With r²SCAN, we obtain for orthorhombic Ag2Ni3Ru5 (Cmmm, #65) (remark: doubtful: a missing or small moment may come from starting with too little spin, or none) a N(E) within ~0.2 eV of EF of 1.224 states/eV per atom.